Task: estimate the PET-OMAD-S (machine-learned potential) result for Pb₂STe (R-3m) (38% unlike-species pairs, R-3m ordering).
Answer: ΔE relative to the R-3m ordered structure (25% unlike pairs) -1.084 meV atom⁻¹